DFT results

When PtN2 (space group Pa-3) (+0.8% biaxial strain in the (001) plane) is calculated with GGA-PBEsol, the computed energy gap is 1.47 eV.